La4RhZn3 (P4/mmm) | DFT (r2SCAN) | PDOS(E_F) of lanthanum 5d orbitals per eV per atom of La: 1.34 | PDOS(E_F) of lanthanum 4f orbitals per eV per atom of La: 0.13 | PDOS(E_F) of rhodium 4d orbitals per eV per atom of Rh: 0.35 | PDOS(E_F) of zinc 3d orbitals per eV per atom of Zn: 0.022
PaCe2K3Se6 (C2/m) | r²SCAN+rVV10 | PDOS(E_F) of cerium 5d orbitals per eV per atom of Ce: 0.52 | PDOS(E_F) of cerium 4f orbitals per eV per atom of Ce: 1.10 | PDOS(E_F) of protactinium 6d orbitals per eV per atom of Pa: 0.51 | PDOS(E_F) of protactinium 5f orbitals per eV per atom of Pa: 1.95 | PDOS(E_F) of selenium 4p orbitals per eV per atom of Se: 0.036